Simulation summary

r2SCAN+rVV10 predicts that tetragonal Y₅AsTe₄ [I4/mmm, no. 139] has an E_form of -1.62 eV/atom.
r2SCAN predicts that orthorhombic RuVO₄ [Cmmm, no. 65] has an E_form of -1.88 eV/atom.